Within DFT-HSE06, BaLaSn2O6 (space group P4/mmm) (remark: doubtful: it includes the strain energy of another functional's geometry) is found to have a formation energy of -2.2 eV per atom. LiPd2 (space group Fd-3m) was studied in DFT (LDA), where its formation energy equals -0.2 eV per atom. BaZnGe2O6 (space group R-3) was studied in MACE-MPA-0 (machine-learned potential), where its formation energy equals -2.0 eV per atom. Mn5Co6Al (space group Cmmm) was studied in SevenNet-l3i5 (machine-learned potential), where its formation energy equals -0.1 eV per atom. Hf3RuRh2 (space group P4/mmm) was studied in AM05 (remark: doubtful: it includes the strain energy of another functional's geometry), where its formation energy equals -0.8 eV per atom. Within RPA@r2SCAN, CuZnGaO3 (space group P3m1) is found to have a formation energy of -1.4 eV per atom. Within DFT-r2SCAN, ordered Hf0.5Zr0.5C (space group P-6m2) is found to have a formation energy of -1.0 eV per atom. MgHgSn2Sb4 (space group I-4) was studied in PET-OMAD-S (machine-learned potential), where its formation energy equals 0.0 eV per atom. PbS2 (space group Fm-3m) was studied in TM, where its formation energy equals 0.2 eV per atom. Within DFT-r2SCAN, Ta3Nb2VAs3P3 (space group C2) is found to have a formation energy of -0.8 eV per atom. Au4Li4Ge (space group I4/mmm) was studied in DFT-PBEsol, where its formation energy equals -0.4 eV per atom. Within r2SCAN-L, PdPtSe4 (space group Pca21) (remark: doubtful: it includes the strain energy of another functional's geometry) is found to have a formation energy of -0.2 eV per atom. Ga5NPAs3 (space group P1) (P1 site ordering, fraction of unlike pairs = 45%) was studied in DFT-PBEsol (remark: doubtful: it relaxed to a cell whose proportions differ from the given one's by over 8%), where its formation energy equals -0.3 eV per atom. ZrMo6P4 (space group P-6m2) was studied in DFT-PBEsol, where its formation energy equals -0.7 eV per atom. BaVMnP2 (space group I-4m2) was studied in PET-OMat-S (machine-learned potential), where its formation energy equals -0.8 eV per atom. Within LAK, BeTl2GeTe4 (space group I-42m) (I-42m site ordering, fraction of unlike pairs = 33%) (remark: doubtful: it includes the strain energy of another functional's geometry) is found to have a formation energy of -0.2 eV per atom.